Calculated properties

Formula; Space group; Theory; Calculated band gap E_g [eV]
Cs₂Ni(CN)₄; C2/m; r2SCAN meta-GGA; 3.31